B2GP-PLYP-D3(BJ)//ωB97X-D3(BJ) run on the gas-phase ion-pair formation e⁻ + BMe2(OSiH3) → BMe2⁺ + SiH3O⁻ + e⁻ (remark: not checked against measurements) finished: thermochemical reaction threshold ΔE(0 K) = 9.22 eV
PBE0-D3(BJ)//ωB97X-D3(BJ) run on gas-phase dissociative ionization e⁻ + SnH2Et → SnHEt⁺ + H + 2 e⁻ (remark: not checked against measurements) finished: thermochemical reaction threshold ΔE(0 K) = 9.77 eV
ωB97M-V//ωB97X-D3(BJ) run on gas-phase electron-impact dissociative ionization AlCl(OH) + e⁻ → OH⁺ + AlCl + 2e⁻ (remark: not checked against measurements) finished: thermochemical reaction threshold ΔE(0 K) = 16.18 eV
PBE0-D3(BJ)//ωB97X-D3(BJ) run on gas-phase dissociative ionization e⁻ + ZrMeF → ZrMe⁺ + F + 2 e⁻ (remark: not checked against measurements; a ground state's spin is unsure) finished: thermochemical reaction threshold ΔE(0 K) = 12.79 eV
B2GP-PLYP-D3(BJ)//ωB97X-D3(BJ) run on gas-phase dissociative ionization e⁻ + Ru(allyl)2(CO)2 → Ru(allyl)(CO)2 + allyl⁺ + 2 e⁻ (remark: not checked against measurements) finished: thermochemical reaction threshold ΔE(0 K) = 10.66 eV
PBE0-D3(BJ)//ωB97X-D3(BJ) run on gas-phase dissociative ionization e⁻ + BMe2(SiCl3) → BMe2 + SiCl3⁺ + 2 e⁻ (remark: not checked against measurements) finished: thermochemical reaction threshold ΔE(0 K) = 11.65 eV
CCSD(T)//ωB97X-D3(BJ) run on the gas-phase dissociative electron attachment e⁻ + PO2Br → POBr⁻ + O (remark: not checked against measurements) finished: thermochemical reaction threshold ΔE(0 K) = 3.38 eV
CCSD(T)//ωB97X-D3(BJ) run on electron-induced dipolar dissociation of gaseous ZrFCl2 into F⁻ and ZrCl2⁺ (remark: not checked against measurements) finished: thermochemical reaction threshold ΔE(0 K) = 10.78 eV